DFT results

PET-OMAD-S (machine-learned potential) predicts that NbWTa2Ge8 (Pmmm) has a formation energy per atom of -0.22 eV/atom. DFT-PBEsol gives TiNbMo2 (C2/m) a theoretical density of 8.716 g/cm³, an average nearest-neighbor distance ⟨d_NN⟩ of 2.695 Å, a unit cell dimension a of 5.565 Å, a b-axis length of 8.740 Å, a c-axis lattice parameter of 2.792 Å and a lattice parameter β (conventional cell) of 111.0 °.